Simulation summary

- Pd2Ni2W (Cm): r2SCAN+rVV10 calculated band gap 0.0 eV
- Ga2CO (P-4m2), on the lattice of Al2CO: HSE calculated band gap 2.0 eV